Computed values

Cs2RbIn2AlSe6 (C2)
functional: r2SCAN+rVV10
bulk modulus B0: 24 GPa

SbTe2 (R-3m)
functional: r2SCAN+D4
total magnetic moment per atom: 0.00 Bohr magnetons per atom

Fe2Ti2TeSe (P-4m2), (112) face, NSP calculation
functional: r2SCAN+rVV10
E_vac − E_VBM: 3.73 eV

Ba2ZrTiS6 (Pc)
functional: an optimally tuned hybrid (PBE-based, with a spin-orbit correction)
theoretical difference between the minimum direct gap and the fundamental gap with the optimally tuned hybrid functional: 0.00 eV

SrZnSe2 (Pnma)
functional: HSE06
theoretical band gap Eg: 2.57 eV

titanium trialuminide (I4/mmm)
functional: r²SCAN
E_f: -0.44 eV/atom
experimental value: TiAl3 (γ, I4/mmm): formation enthalpy -142.3 kJ/mol, or -0.3687 eV/atom

CuZn10Ga3Al4V6N24 (P1)
functional: r²SCAN
total magnetic moment per atom: 0.00 Bohr magnetons per atom

AgSeO3 (C2/m)
functional: vdW-DF-cx
average volume per atom: 15.9 Å³ per atom

B2 CaPd
functional: r²SCAN
shear modulus: 23 GPa
Young's modulus E: 61 GPa

magnesium hexafluorostannate (R-3), (01-12) face, against: CdTe
functional: band alignment (HSE06, as a correction to r2SCAN+rVV10)
HSE06 conduction band offset relative to CdTe for the most stable surface: -0.92 eV
HSE06 valence band offset (hole barrier) from CdTe at the most stable surface: 6.85 eV
minimum band offset relative to CdTe (HSE06): -0.92 eV

Ta6Au2C3 (R-3m), (0001) face
functional: r²SCAN
r2SCAN-calculated energy of nondissociative adsorption of H2O: -0.25 eV

Mg5PdCd4Si10P20 (I-4), neutral Mg-site vacancy, under magnesium-rich conditions
functional: r²SCAN
defect formation enthalpy ΔHf: 2.22 eV